First-principles data

Task: estimate the r²SCAN result for Ti<sub>7</sub>Al<sub>6</sub> (No. 139).
Answer: formation energy -0.4 eV per atom

Q: What does Boltzmann equation in r²SCAN+U give for tetragonal PbVO<sub>3</sub>?
A: The share of the lattice thermal conductivity that is tunnelling between modes at 300 K by the Boltzmann equation in r2SCAN+U is 1.51 % and the mean width of the phonons, as a share of their frequency, at 300 K by the Boltzmann equation in r2SCAN+U is 1.79 %.